{"compound": "Sr4Fe3O10", "space_group": "I4/mmm", "method": "r2SCAN+U", "formation energy [eV/atom]": -2.4}
{"compound": "BaAgAu2Sn", "space_group": "I-4m2", "method": "r²SCAN", "formation energy [eV/atom]": -0.5}
{"compound": "Sr2Ag3ZnSn4", "space_group": "P-4m2", "method": "r²SCAN", "formation energy [eV/atom]": -0.4}
{"compound": "Bi3InS6", "space_group": "R3m", "method": "r2SCAN+rVV10", "formation energy [eV/atom]": -0.5}
{"compound": "CsYFeS3", "space_group": "P21/m", "method": "r2SCAN+rVV10", "formation energy [eV/atom]": -1.6}
{"compound": "SrNi2Ir3", "space_group": "P6/mmm", "method": "r²SCAN", "formation energy [eV/atom]": -0.2}
{"compound": "Cs2Tl2Se3", "space_group": "C2/m", "method": "r2SCAN+rVV10", "formation energy [eV/atom]": -0.8}
{"compound": "MgMnAs2O7", "space_group": "P21/c", "method": "r2SCAN+U", "formation energy [eV/atom]": -2.0}
{"compound": "ernstburkeite (C2H30MgO18S2)", "method": "r2SCAN+rVV10", "formation energy [eV/atom]": -1.1}
{"compound": "Tl2HgReCl8", "space_group": "P-1", "method": "r2SCAN+rVV10", "formation energy [eV/atom]": -1.0}
{"compound": "Mg3Ir5Si2", "space_group": "P4/mbm", "method": "r²SCAN", "formation energy [eV/atom]": -0.6}
{"compound": "NaLa2PaSe6", "space_group": "R3", "method": "r2SCAN+rVV10", "formation energy [eV/atom]": -1.9}
{"compound": "PbCu2(TeO3)2Cl2", "space_group": "P21", "method": "r2SCAN+U", "formation energy [eV/atom]": -1.1}
{"compound": "Sc2Zn5Al", "space_group": "Amm2", "method": "r²SCAN", "formation energy [eV/atom]": -0.3}
{"compound": "C5H8N2S", "space_group": "Cmcm", "method": "r2SCAN+rVV10", "formation energy [eV/atom]": -0.1}
{"compound": "Na2ClF6", "space_group": "P21/c", "method": "r²SCAN", "formation energy [eV/atom]": -1.6}